Computed values

## GaPd₅Mg (P4/mmm)
r2SCAN results
shear modulus: 34.7 GPa
Young's modulus: 96.2 GPa
Poisson ratio: 0.39
density: 9.41 g/cm³
hydrostatic bulk modulus: 142 GPa
universal anisotropy index: 4.0

## Sc6C2Se3S (C2/m)
r2SCAN results
shear modulus: 79.9 GPa
Young's modulus: 193 GPa
Poisson ratio: 0.21
density: 4.52 g/cm³
hydrostatic bulk modulus: 111 GPa
universal anisotropy index: 0.11

## La₂C₂Te (C2/c)
r2SCAN results
shear modulus: 27.7 GPa
Young's modulus: 73.0 GPa
Poisson ratio: 0.32
density: 5.94 g/cm³
hydrostatic bulk modulus: 66.2 GPa
universal anisotropy index: 3.1

## MnNaP (P4/nmm)
r2SCAN results
shear modulus: 33.4 GPa
Young's modulus: 80.5 GPa
Poisson ratio: 0.20
density: 3.22 g/cm³
hydrostatic bulk modulus: 45.4 GPa
universal anisotropy index: 0.31
experiment: density = 3.13 g/cm³ (Cu2Sb type, measured density)

## Al₄PtNi₃ (R3)
r2SCAN results
shear modulus: 87.4 GPa
Young's modulus: 225 GPa
Poisson ratio: 0.29
density: 7.83 g/cm³
hydrostatic bulk modulus: 177 GPa
universal anisotropy index: 0.05

## Ru₃Zr₂Sb₂ (R3m)
r2SCAN results
shear modulus: 89.4 GPa
Young's modulus: 230 GPa
Poisson ratio: 0.29
density: 9.42 g/cm³
hydrostatic bulk modulus: 180 GPa
universal anisotropy index: 0.02

## Pd3As2S8 (P-3m1)
r²SCAN+rVV10 results
shear modulus: 11.2 GPa
Young's modulus: 28.5 GPa
Poisson ratio: 0.27
density: 3.93 g/cm³
hydrostatic bulk modulus: 20.7 GPa
universal anisotropy index: 0.33

## MnLa₃O₆ (Cmc2₁)
r²SCAN+U results
shear modulus: 44.4 GPa
Young's modulus: 117 GPa
Poisson ratio: 0.32
density: 5.91 g/cm³
hydrostatic bulk modulus: 105 GPa
universal anisotropy index: 0.32